Computed values

We ran r²SCAN on TaAl₃ (I4/mmm) (tI8 D0₂₂, shear loading on (110) toward [11̄1], all other stresses relaxed) (remark: not checked against measurements; approximate; only a few wavevectors were tested) and found that its true stress at the first instability (by a soft phonon) is 15.0 GPa and its engineering shear strain at the first instability is 19.4 %. We ran r²SCAN on Ga2O3 (R-3c) (corundum-type structure, in tension along [2-1-10], other stresses relaxed) (remark: not checked against measurements; approximate; only a few wavevectors were tested) and found that its true stress at the first instability (an elastic one) is 24.8 GPa and its engineering tensile strain at the first instability is 10.7 %.